Computed values

| formula | space group | case | theory | volume [Å^3/atom] |
|---|---|---|---|---|
| Pd10 S7 Se1 | P1 | +2% uniaxial strain along [010] | PET-OMat-S (machine-learned potential) | 17.4 |
| Be1 Hg6 Te7 | R3 | - | DFT-PBEsol | 32.3 |
| ScTaPt4Ga2 | P-6m2 | at 6 GPa | PET-OMat-S (machine-learned potential) | 16.5 |
| perovskite-type Mn4C | Pm-3m | +2.4% uniaxial strain along [001] | SevenNet-l3i5 (machine-learned potential) | 11.0 |